Computed values

r²SCAN predicts that an O vacancy with added 2 H near the interface of SiO2 on Si(001) (model 2) (0.8 Å into the Si from interface 1) (remark: one site in one model; not checked against measurements) has a binding energy (positive if bound) relative to 2 separate atoms of interstitial H 7.0 Å into the Si (Fermi level at the VBM of Si) of 2.03 eV, a binding energy (positive if bound) relative to 2 separate atoms of interstitial H 7.0 Å into the Si (Fermi level at mid-gap of Si) of 2.79 eV and a binding energy (positive if bound) relative to 2 separate atoms of interstitial H 7.0 Å into the Si (Fermi level at the CBM of Si) of 2.69 eV.